When As1 Nb3 P3 Ta1 in No. 8 is calculated with PBE, the N(E) within ~0.4 eV of EF is 0.248 states/eV per atom.